DFT results

1. orthorhombic CHf2N4Nb3 (Immm): PW91 N(E) within ~0.2 eV of EF 0.398 states/eV per atom
2. InBP2 (R3): r2SCAN+D3(BJ) (remark: doubtful: it includes the strain energy of another functional's geometry) ΔHf 0.15 eV/atom
3. La2CdTe4 (I-42d): PET-MAD-S 1.6 (machine-learned potential) ΔHf -1.42 eV/atom
4. AlAs (R-3m), on the lattice of AlSb: PBE N(E) within ~0.2 eV of EF 0.586 states/eV per atom, average band velocity magnitude at EF 10.15 10⁵ m/s
5. rhombohedral Mg3O5Zn2 (R-3m), [0001] axis strained by +3%, remaining dimensions unchanged: PBEsol strain-induced change in total energy 8.412 meV atom⁻¹, stress along the uniaxial loading direction (positive for tension) 9.331 GPa
6. tetragonal Au2BaSe2 (I4/mmm): PET-OMat-S (machine-learned potential) V/N 25.1 Å³ per atom
7. tetragonal In3PSb2 (I4/mmm): r2SCAN+D3(BJ) N(E) within ~0.2 eV of EF 0.567 states/eV per atom
8. orthorhombic AlAs6Ga5 (C222), -2% (001) biaxial strain: PBE computed band gap 0.49 eV